Computed values

R-3m RbDyS2(10-14) on I-42d ZnSnSb2(110) | r2SCAN+rVV10 with HSE06 band edges (remark: 4f levels left out) | valence offset (film less substrate): -1.89 eV | conduction offset (film less substrate): 0.883 eV
orthorhombic KAs(001) on a cubic GaAs(110) substrate | r2SCAN+rVV10 | work of separation: 0.275 J/m² | shortest distance across: 3.22 Å | interface dipole: -1.90 eV
MgBr2 on MgPSe3 | r2SCAN+rVV10 with HSE06 band edges (remark: this method failed a lab check: barrier for holes) | hole barrier from the lower sheet into the upper: 1.48 eV
hexagonal MoS2(0001)/rhombohedral Sb2Te2Se(0001) heterostructure | r2SCAN+rVV10 with HSE06 band edges | valence offset (film less substrate): -0.852 eV | conduction offset (film less substrate): 0.388 eV
Fm-3m TiN(100) on P21/m HfS3(001) | r2SCAN+rVV10 | shortest distance across: 2.65 Å | interface dipole: -2.39 eV
cubic YMg(100) on a tetragonal Ba2OTe(001) substrate | r2SCAN+rVV10 | shortest distance across: 3.33 Å | interface dipole: 1.16 eV
double-layer NiCl2 | r2SCAN+rVV10 (remark: this method failed a lab check: normal stiffness) | normal stiffness: 51.2 GPa/nm
Hf5Si3 on top of Si(111) | r2SCAN with HSE06 band edges | electron barrier: 0.468 eV | hole barrier: 0.651 eV
α-Pt2Si(112) on an orthorhombic IrSi(010) substrate | r2SCAN+rVV10 | work of separation: 3.32 J/m² | shortest distance across: 2.40 Å | contact potential: 0.350 eV
orthorhombic Ta5B6(010) on a CrB-type TaB(010) substrate | r2SCAN+rVV10 | shortest distance across: 1.85 Å
Fm-3m Au(100) on P4/nmm Ta2Se(001) | r2SCAN+rVV10 | work of separation: 0.873 J/m² | shortest distance across: 2.65 Å | contact potential: 1.38 eV
RhGe on top of Si(001) | r²SCAN | interface energy: 0.305 J/m²